PBEsol on HSE06 geometries predicts that a N-on-O substitution paired with a N-on-O substitution (N(O)–N(O)) in wurtzite ZnO (Q = -1, S = 1/2, point group ~Cs) has a total net spin on nitrogen atoms of 0.64 electrons, a total net spin on oxygen atoms of 0.15 electrons and a total net spin on zinc atoms of 0.21 electrons.

HSE06-D3(BJ)//r2SCAN+rVV10 with a ωB97M-V cluster correction predicts that the reaction SiH2(g) → SiH2* (addition to dangling bonds; the Si atom bridges the two sites) at two bonded surface atoms (bare Si and bare Si) on H-covered Si(110) surface, apart from the reacting sites (surface supercell of 1.25 nm²) (remark: not checked against measurements; a structure isn't fully relaxed) has an energy change on going from the separated reactants to the product of -3.14 eV.

r2SCAN meta-GGA gives interstitial C near the interface of SiO2 with the polar 4H-SiC faces, (0001) and (000-1) (4.5 Å into the amorphous SiO2 from interface 2, the C face, (000-1), of 4H-SiC against SiO2, bonded to 1 O + 1 Si at charge +2, bonded to 1 O + 2 Si at charge -2, Fermi level at the VBM of 4H-SiC, against graphite) (remark: one site in one model; not converged with the cell's size; not checked against measurements) a formation energy for a defect charge of -1 of 6.78 eV.

HISS gives a Si dangling bond (backed by three C) with added H near the interface of Al2O3 on 4H-SiC(0001) (0.9 Å into the 4H-SiC from interface 1, the Si face, (0001), of 4H-SiC against Al2O3) (remark: one site in one model; a lower structure may be missing; the same calculation in HSE06 missed its lab check) a hydrogen binding energy (positive when bound, relative to the free atom) for a charge-conserving reaction at q = 0 of 3.96 eV, an energy gained on binding a free H atom with the Fermi level at the top of the 4H-SiC valence band of 2.00 eV, an energy cost of removing the bound H as a free atom with EF at mid-gap of 4H-SiC of 3.83 eV and an Eb vs. free H atom (EF = Ec of 4H-SiC, > 0 if bound) of 3.33 eV.